First-principles data

hydroxylated monoclinic HfO2(-111), with 2.3 terminal OH and 2.3 bridging OH per nm², reaction O-Hf(NMe2)3* → O-HfH(NMe2)2* + MeN=CH2 (β-hydride elimination; following O-H* + Hf(NMe2)4 → O-Hf(NMe2)3* + HNMe2; the grafted Hf is bonded to two O of the surface), 1.31 nm² cell
functional: r2SCAN+rVV10
remark: the saddle may be that of another motion
Bader partial charge of the reacting hafnium atom at the transition state: 2.47 e
Bader partial charge of the reacting nitrogen atom at the transition state: -1.31 e
Bader partial charge of the reacting carbon atom at the transition state: 0.76 e
Bader partial charge of the reacting hydrogen atom at the transition state: -0.55 e